- hydroxylated monoclinic HfO2(-111), with 2.3 terminal OH and 2.3 bridging OH per nm², one impact of a neutral 25 eV Ar atom, incident along the normal, on a line that passes 0.89 Å from O 1.8 Å below the top and 1.97 Å from O 1.3 Å below the top, slab at 0 K, depths below the host's highest atom, negative above it: r2SCAN molecular dynamics (remark: the total energy wasn't well conserved; one trajectory, not a mean) gain in potential energy (at 1.2 fs) -0.03 eV, gain in potential energy (at 7.1 fs) -0.05 eV, gain in potential energy (at 13 fs) 0.15 eV, gain in potential energy (at 18.9 fs) 1.58 eV, gain in potential energy (at 26.3 fs) 8.31 eV, gain in potential energy (at 33.4 fs) 13.21 eV
- clean Si₀.₅Ge₀.₅(100)-p(2×2) surface with buckled dimers, one impact of a neutral 35 eV Ar atom, normal incidence, impact parameters 0.80 Å to top-layer Ge and 1.81 Å to Ge at depth 1.5 Å, slab at 0 K, depth measured from the topmost host atom, positive inward: r2SCAN molecular dynamics (remark: one trajectory, not a mean) gain in potential energy (at 1 fs) 0.01 eV, gain in potential energy (at 6 fs) 0.13 eV, gain in potential energy (at 11 fs) 0.87 eV, gain in potential energy (at 16.2 fs) 3.83 eV, gain in potential energy (at 21.8 fs) 13.52 eV, gain in potential energy (at 23.1 fs) 15.63 eV